First-principles data

As2BaO11Ta2 [R-3m] / r2SCAN / mn* parallel to the (001) plane 0.51 m_e
Ce2NpS6Tl3 [C2/m] / r²SCAN+rVV10 / electron effective mass me* at 13° to [101] 7.1 m_e / electron effective mass me* at 9° to [10−1] 9.3 m_e / me* along b 10 m_e
Bi3Li2S6Tl [C2/m] / r2SCAN / electron effective mass me* at 5° to [101] 0.16 m_e / me* along b 0.27 m_e / me* at 21° from c 0.45 m_e
Ba2(ClO2)4·7H2O [C2/c] / r²SCAN+rVV10 / me* along c 2.9 m_e / conduction-band effective mass along the bc-plane normal 24 m_e / me* along b 42 m_e
F7Fr3Y [Cm] / r2SCAN / electron effective mass at 14° from the a axis 4.0 m_e / me* along b 5.0 m_e / electron m* at 14° relative to the a–b plane normal 12 m_e
Cu2F8Sn [C2/m] / r2SCAN / me* along b 1.5 m_e / me* along c 4.9 m_e / conduction-band effective mass along the bc-plane normal 45 m_e
C24H35I2NO5 [P1] / r²SCAN+rVV10 / effective mass of electrons in the [110] direction 4.0 m_e / electron effective mass me* at 3° to [1−10] 47 m_e
BeS5Sr2U [Cmc21] / r2SCAN / effective mass of electrons along the crystallographic a axis 4.0 m_e
Pu2Te6Tl3Y [C2/m] / r²SCAN+rVV10 / effective mass of electrons along the crystallographic a axis 6.3 m_e / out-of-plane (⊥ ab) electron effective mass m* 22 m_e / me* along b 24 m_e
Na3O4Pa [Cmmm] / r2SCAN / me* along c 3.1 m_e
C26H48Cl2P2Pd [P1] / r²SCAN+rVV10 / effective mass of electrons along the crystallographic a axis 1.6 m_e / electron m* at 8° relative to the a–b plane normal 31 m_e
Cl12LuRb4Sb [P4/mmm] / r²SCAN+rVV10 / mn* parallel to the (001) plane 1.5 m_e / me* along c 2.5 m_e